formula, space group, theory, remark, density of states within about 0.2 eV of the Fermi level [states/eV per atom]
Ga3AlN3Sb, R3m, HSE06 hybrid DFT, doubtful, 0.112